First-principles data

hybrid DFT (HSE06) predicts that O-site Cl in amorphous In-Ga mixed oxide ([In]:[Ga] = 1:5) (remark: a learned potential made the glass; not checked against measurements; some of its traps are shallow in r2SCAN, and may ionise in a larger cell) has a standard deviation among sites of the thermodynamic charge transition level (+1/-1) of 0.34 eV.
optB86b-vdW on r2SCAN geometries gives germanium impurity atoms dissolved in ditungsten carbide (W2C) in P-31m (chemical-potential range limited by precipitation of the pure elements or by vacancies forming spontaneously, without other compounds as competing phases) (remark: the same calculation in r2SCAN missed its lab check) an equilibrium activation energy for diffusion by the W vacancy mechanism, relative to its most stable site (W-rich limit) of 3.51 eV and an equilibrium activation energy for diffusion by the W vacancy mechanism, relative to its most stable site (C-rich limit) of 3.43 eV.
r2SCAN+rVV10 predicts that the reaction SiMe3(NHSiMe3) → SiMe3* + NHSiMe3* (dissociative adsorption) on clean monoclinic HfO2(-111) (in-plane supercell area of 1.31 nm²) has a Δμ⊥ of the cell (outward), products adsorbed relative to the surface before the step of 0.44 e Å.
HISS gives Si on Ge's site next to a vacancy of Ge in diamond-cubic Ge in Fd-3m (net spin 2 μB at charge -2 and 1 μB at charge -3) (remark: the spin is unsure; the pair isn't bound at some charges; such values missed their lab check) an emission bandwidth at 0 K for electron capture by a center of charge -2 of 0.10 eV and an emission bandwidth at 0 K for hole capture by a center of charge -3 of 0.05 eV.
RPBE//rev-vdW-DF2 gives the Ni(NO)* → Ni* + NO* step on aluminum-terminated Ni2Al3(10-11) (remark: a ligand is bound by another atom than usual) an ETS − EIS, with the adsorbed reactant as initial state of 0.30 eV.
DFT (r2SCAN) predicts that a Zn atom (with a share of the trapped electrons; neighbours O at 2.01, 2.03 and 2.04 Å; nearest metal Zn at 2.66 Å; 1.55 Å from the defect) at an O vacancy (charge 0; the missing O was bonded to 2 In and 2 Zn; nearest metals Zn at 1.6 Å, Zn at 1.7 Å, In at 2.0 Å, In at 2.3 Å and Ga at 3.3 Å) in amorphous In-Ga-Zn-O (In:Ga:Zn = 5:1:3) (remark: a learned potential made the glass; the structure isn't a minimum in HSE06) has a Δns in the atomic sphere relative to the same atom without the defect of 0.05.
DFT (r2SCAN) predicts that Ir interstitial in a-GeSe (net charge +3, mean of per-cell minimum-energy sites) (remark: a learned potential made the glass) has a QB(Ir) of -0.30 e and a spin moment of the whole cell (N↑ − N↓) of 0.0 μ_B.
RPBE predicts that a single Co adatom on Ru(0001) with Mg in a quarter of its top layer (remark: the same calculation in r2SCAN+rVV10 missed its lab check on metal adatoms; the added element's arrangement is assumed) has an adsorption energy relative to the free atom (negative = bound) of -3.867 eV.
r2SCAN+rVV10//rev-vdW-DF2 gives SiCl2F2* dissociation to SiClF2* + Cl* over Si-terminated HfSi(210) (lattice constants b < c < a) (remark: the same calculation in rev-vdW-DF2 missed its lab check; DFT didn't follow the whole path) an ETS − EIS, with the adsorbed reactant as initial state of 0.33 eV and a transition-state energy referenced to the vapour-phase reactant of -0.28 eV.
CCSD(T)//ωB97X-D3(BJ) predicts that the vapor-phase conversion of TaH3F2 and AlH3 into TaH4F and AlH2F by exchange of ligands (remark: not checked against measurements) has a ΔH_rxn at 298 K of 45.4 kJ/mol.
transition-state theory on r2SCAN+rVV10 gives one NO molecule in amorphous TiSi2O6 (at one cell's bottleneck, in a ring of 3 Ti, 4 Si and 7 O atoms, centred 1.97 Å from the nearest atom of the undisturbed glass, closest contact N to O 2.40 Å) (remark: not checked against measurements; a learned potential made the glass; the search can miss sites where the gas takes an electron or reacts; uncertain by an order of magnitude or more; a real film may be far more permeable) a decimal logarithm of the permeability P (mol m⁻¹ s⁻¹ Pa⁻¹) of that simulation cell in the dilute-gas limit at 200 °C of -21.8, a decimal logarithm of the permeability P (mol m⁻¹ s⁻¹ Pa⁻¹) of that simulation cell in the dilute-gas limit at 400 °C of -19.8 and a decimal logarithm of the permeability P (mol m⁻¹ s⁻¹ Pa⁻¹) of that simulation cell in the dilute-gas limit at 900 °C of -17.8.
detailed balance with unit sticking on r2SCAN+rVV10//rev-vdW-DF2 predicts that Si/Ti-terminated Ti5Si3(0001) with adsorbed SiH2F2 (remark: the same calculation in rev-vdW-DF2 missed its lab check on binding energies; run without spin, with rev-vdW-DF2's change with spin added; the program warned about an electronic state) has a log₁₀ of the desorption rate coefficient in s⁻¹ at 200 °C of -9.4, a log₁₀ of the desorption rate coefficient in s⁻¹ at 300 °C of -4.8 and a log₁₀ of the desorption rate coefficient in s⁻¹ at 400 °C of -1.5.
r2SCAN-D4//ωB97X-D3(BJ) gives the gas-phase dissociative electron attachment e⁻ + Fe(C2Me2)(CO)4 → Fe(C2Me2)(CO)3⁻ + CO (C2Me2: 2-butyne) (remark: not checked against measurements; the double hybrid and the other functionals disagree) a minimum energy thermochemically required for the reaction at 0 K of -0.83 eV.
DFT (r2SCAN) gives cadmium telluride (CdTe) in F-43m (uniaxial strain εzz, z ⊥ (110), εxx = εyy = εxy = 0) (remark: past the first instability in r2SCAN) a strain energy at 18% tensile strain of 166.2 meV per atom, a strain energy at 21% tensile strain of 211.1 meV per atom, a strain energy at 24% tensile strain of 256.2 meV per atom and a strain energy at 27% tensile strain of 300.2 meV per atom.
B3LYP-D4/C-PCM with no outer waters predicts that the [Ce(C6H5O7)(OH)(H2O)4]⁻ anion in water (distorted dodecahedral, doublet, ligand bound by 1 alcohol OH and 2 carboxyl O, protonated at coordinated alcohol O; ligand, in any protonation state: citrate) has an O-H bond distance (most positive H) of 0.970 Å, a ZPVE of 586.0 kJ/mol and a coordination number of Ce of 8.
transition-state theory on r2SCAN+rVV10 predicts that a single Co adatom on Pt(111) with a quarter monolayer of N (remark: not checked against measurements; a lower route may have been missed; the added element's arrangement is assumed; the prefactor is assumed, and may be tenfold off) has a rate constant k_hop(25 °C) per path, easiest direction of 900 s⁻¹, a rate constant k_hop(100 °C) per path, easiest direction of 110000 s⁻¹, a rate constant k_hop(250 °C) per path, easiest direction of 2.7e+07 s⁻¹ and a rate constant k_hop(400 °C) per path, easiest direction of 6.2e+08 s⁻¹.
DFT (r2SCAN) gives the N_{O}-F_{O} complex in hexagonal lanthanum oxide (charge 0, at a 6-fold site of O and a 4-fold site of O, Cs symmetry, local vibrational mode: the only one) (remark: may lie within the host's longitudinal optical band) a mode kinetic energy fraction on the defect N of 0.58, a fraction of the mode's kinetic energy on an O atom 3.08 Å from the defect's F (larger fraction of 2 such atoms) of 0.04, a fraction of the mode's kinetic energy on an O atom 3.08 Å from the defect's F (smaller fraction of 2 such atoms) of 0.04 and a polar angle θ of the displacement relative to c (defect N) of 90 degrees.
hybrid DFT (HSE06) predicts that the S_{O}-As_{Si} complex in alpha-quartz silica (most stable configuration of each charge state) (remark: not checked against measurements) has a relaxation volume of the defect with charge 0 of 32.0 Å³.
r2SCAN+rVV10 predicts that a single Al atom adsorbed on the Rh(111) surface at a biaxial tensile strain of 3% (remark: this method missed its lab check on metal adatoms; the slab's magnetism may be an artefact) has an adsorption energy relative to the free atom (negative = bound) of -4.921 eV.
r2SCAN on HSE06 geometries predicts that Fe_{Ga} in monoclinic gallium oxide (charge -1, spin 2, on the Ga site with 6 O at a mean 2.00 Å, about Cs symmetry, nucleus: Ga with 6 O at 1.95 to 2.10 Å, 3.11 Å from the atom with the most spin, mean of 2 alike) (remark: the isotropic part lacks core polarization; in a test radical the isotropic part was over 25% off the all-electron value) has a gallium-69 contact hyperfine constant of 2.88 MHz and a b(⁶⁹Ga) (axial hf term, A∥ = a + 2b) of 0.60 MHz.
RPBE predicts that a single Ti adatom at a close-packed step of fcc Co(100) has a relative energy of the lower-edge step site (terrace = 0) of -0.436 eV.
ωB97M(2) with measured sublimation enthalpies gives the reaction Al(C2H5)3(g) + 1/2 [Cu(Me-amd)]2(g) → Cu(s) + Al(Me-amd)(C2H5)2(g) + C2H4(g) + 1/2 H2(g) (Me-amd: N,N'-dimethylacetamidinate) (remark: the same calculation in ωB97M-V missed its lab check) a reaction enthalpy ΔH at T = 298 K of -0.91 eV.
r2SCAN with a full core hole predicts that an O atom (of a hydroxyl; neighbours Zn at 1.99 Å (which has 4 O), In at 2.16 Å (6 O), Ga at 2.30 Å (5 O); H at 0.973 Å; 0.97 Å from the defect) at interstitial H (charge +1; as a hydroxyl; nearest metals Zn at 2.5 Å, In at 2.7 Å, Ga at 2.8 Å, Ga at 3.0 Å and In at 3.1 Å) in amorphous In-Ga-Zn-O (In:Ga:Zn = 3:1:2) (remark: such values missed their lab check; a learned potential made the glass; the structure isn't a minimum in HSE06) has a defect-induced shift of the same atom's O K-edge onset of 2.31 eV and an O K-edge XANES centroid shift (same atom, with defect minus without) of 0.66 eV.
B3LYP-D4/C-PCM gives the third transition state in the aqueous cleavage of the Si-N bond of SiF2-NH in the ring SiF2NH(SiH2NH)3 (a cluster model of silicon nitride) by HF2⁻ (3 further explicit waters, etchant at 1 mol/L, associative path; at this point: Si-O forms) an internuclear distance of the scissile Si–N bond to the leaving group of 1.910 Å, an imaginary frequency magnitude of 87 cm^-1, an incipient Si–O bond length of 2.698 Å and an angle θ between the incipient bond and the bond to the leaving group (LG) of 74 degrees.